First-principles data

HSE06 gives TmBi2O4Br (P4/mmm) (-0.75% biaxial strain in the (001) plane) a calculated band gap of 0.00 eV.